Simulation summary

CCH2CH2CH(O)CHC* + O* -> CCHCH2CH(O)CHC* + OH* on W (110) by optB88-vdW//rev-vdW-DF2 (remark: not checked against measurements) -> reaction energy (each species adsorbed separately) 1.05 eV
breakdown of CH2NCH2 already adsorbed on N/Ti-terminated TiN(100) into CH2N* and CH2* by RPBE//rev-vdW-DF2 (remark: not checked against measurements) -> reaction energy (each species adsorbed separately) 1.07 eV
the reaction CH3Cl* → CH3* + Cl* on Si-terminated tetragonal WSi2(112) by RPBE//rev-vdW-DF2 (remark: not checked against measurements) -> reaction energy (each species adsorbed separately) -2.47 eV
the reaction Ni(CH3N(CH3)CHCH(CH3)O)* → Ni* + CH3N(CH3)CHCH(CH3)O* on Si-terminated NiSi2(111) by rev-vdW-DF2 (remark: this method puts whole depositions too far uphill) -> reaction energy (each species adsorbed separately) 0.30 eV
bare Ru(0001) surface, reaction HfI4 → HfI3* + I* at a full inhibitor layer of 3-hexyne (bound by hexyne → C6H9* + ½ H2; 3.2 per nm²), less one molecule per cell,, simulation cell cross-section 1.57 nm² by r2SCAN+rVV10 (remark: not checked against measurements; other bonds change too; the inhibitors move aside, over an unknown barrier) -> reaction energy (from the separated reactants to the adsorbed products) -2.04 eV
clean AlN(000-1)-2×2 with Al adatoms, reaction In(CH3)3(g) → In(CH3)2* + CH3* (dissociative adsorption; In(CH3)2 goes to the N rest atom and CH3 to the Al adatom) at an adatom and the nearest rest atom (bare Al and bare N), 1.00 nm² cell by HSE06-D3(BJ)//r2SCAN+rVV10 (remark: not checked against measurements) -> reaction energy (from the separated reactants to the product, at the best site found) -2.68 eV
non-crystalline Al2O3 with 7.2 surface OH groups per square nanometer, reaction O-H* + HfCp(OMe)3 → O-Hf(C5H5)(OMe)2* + MeOH (HfCp(OMe)3 = (cyclopentadienyl)trimethoxohafnium), simulation cell cross-section 1.11 nm² by HSE06-D3(BJ)//r2SCAN+rVV10 (remark: not checked against measurements; one patch of a glass that a learned potential made; the slab has a lower form) -> reaction energy (from the separated reactants to the adsorbed products) -1.95 eV, reaction energy (from the separated reactants to the separated products) -1.64 eV, desorption energy of the gaseous product 0.30 eV
formation of NH2* and HCl* from NH3* and Cl* on the (001) facet of β-Mo2N terminated by both molybdenum and nitrogen by r2SCAN+rVV10//rev-vdW-DF2 (remark: not checked against measurements; the program warned about an electronic state) -> reaction energy (each species adsorbed separately) 1.84 eV